{"compound": "YCu3S3", "space_group": "R-3", "system": "temperature: 300, doping: 20", "method": "scattering in proportion to the density of states in r2SCAN with spin-orbit coupling", "Seebeck coefficient at 300 K and an electron concentration of 10²⁰ cm⁻³ with a scattering rate proportional to the density of states [μV/K]": -148, "thermopower at p = 10²⁰ cm⁻³ and T = 300 K with a scattering rate proportional to the density of states [μV/K]": 90}
{"compound": "HgNO2", "space_group": "P21/c", "system": "temperature: 300, doping: 20", "method": "scattering in proportion to the density of states in r2SCAN with spin-orbit coupling", "Seebeck coefficient at 300 K and an electron concentration of 10²⁰ cm⁻³ with a scattering rate proportional to the density of states [μV/K]": -149, "thermopower at p = 10²⁰ cm⁻³ and T = 300 K with a scattering rate proportional to the density of states [μV/K]": 123}
{"compound": "Ti4MoC5", "space_group": "P63/mmc", "system": "temperature: 300, doping: 20", "method": "scattering in proportion to the density of states in r2SCAN with spin-orbit coupling", "Seebeck coefficient at 300 K and an electron concentration of 10²⁰ cm⁻³ with a scattering rate proportional to the density of states [μV/K]": 11, "thermopower at p = 10²⁰ cm⁻³ and T = 300 K with a scattering rate proportional to the density of states [μV/K]": 35}
{"compound": "RbInTe2", "space_group": "I4/mcm", "system": "temperature: 300, doping: 20", "method": "scattering in proportion to the density of states in r2SCAN with spin-orbit coupling", "Seebeck coefficient at 300 K and an electron concentration of 10²⁰ cm⁻³ with a scattering rate proportional to the density of states [μV/K]": -8, "thermopower at p = 10²⁰ cm⁻³ and T = 300 K with a scattering rate proportional to the density of states [μV/K]": 62}
{"compound": "telluronevskite (Bi3TeSe2)", "space_group": "P-3m1", "system": "temperature: 300, doping: 20", "method": "scattering in proportion to the density of states in r2SCAN with spin-orbit coupling", "Seebeck coefficient at 300 K and an electron concentration of 10²⁰ cm⁻³ with a scattering rate proportional to the density of states [μV/K]": -43, "thermopower at p = 10²⁰ cm⁻³ and T = 300 K with a scattering rate proportional to the density of states [μV/K]": 28}
{"compound": "Sr3Ga2As4", "space_group": "C2/c", "system": "temperature: 300, doping: 20", "method": "scattering in proportion to the density of states in r2SCAN with spin-orbit coupling", "Seebeck coefficient at 300 K and an electron concentration of 10²⁰ cm⁻³ with a scattering rate proportional to the density of states [μV/K]": -27, "thermopower at p = 10²⁰ cm⁻³ and T = 300 K with a scattering rate proportional to the density of states [μV/K]": 18}